First-principles data

Task: estimate the HSE06 hybrid DFT result for CaAu₂Al (Pnma, No. 62) (remark: doubtful: it includes the strain energy of another functional's geometry).
Answer: formation energy -0.69 eV/atom